First-principles data

- (101) face of low cristobalite (SiO2) bearing 4.9 F atoms per nm², etch step (*O)3SiF + CF4(g) → (*O)2SiF2 + *OCF3 (CF4 breaking the Si-O back bond), 1.63 nm² cell: r2SCAN+rVV10 (remark: charges from the smooth valence density) partial charge (Bader) on the reacting silicon at the transition state 3.29 e, partial charge (Bader) on the reacting oxygen at the transition state -1.54 e, partial charge (Bader) on the reacting carbon at the transition state 2.57 e, partial charge (Bader) on the reacting fluorine at the transition state -0.79 e